Simulation summary

tantalum disilicide (TaSi2) (P6222, no. 180), Si excess of 0.2 at.% / RPBE + transition-state theory with r2SCAN vibrations (remark: the same calculation in r2SCAN missed its lab check on diffusion in compounds; a lower path may exist) / activation energy for net-transport (non-tracer) diffusion of Ta in the basal plane at 300 °C: 4.89 eV / log10 D of Ta (D in cm²/s, net transport, not tracer) at 100 °C, perpendicular to the c axis: -67.2 / log10 D of Ta (D in cm²/s, net transport, not tracer) at 300 °C, perpendicular to the c axis: -44.6 / log10 D of Ta (D in cm²/s, net transport, not tracer) at 400 °C, perpendicular to the c axis: -38.2
Ta2Si (I4/mcm), stoichiometric crystal / RPBE + transition-state theory with r2SCAN vibrations (remark: the same calculation in r2SCAN missed its lab check on diffusion in compounds; a lower path may exist) / Arrhenius activation energy of the c-axis mass-transport diffusion coefficient of Ta (not the tracer coefficient) at 300 °C: 5.35 eV / log10 of the mass-transport (non-tracer) diffusion coefficient of Ta along the c axis in cm²/s at 100 °C: -73.0 / log10 of the mass-transport (non-tracer) diffusion coefficient of Ta along the c axis in cm²/s at 300 °C: -47.8 / log10 of the mass-transport (non-tracer) diffusion coefficient of Ta along the c axis in cm²/s at 400 °C: -40.8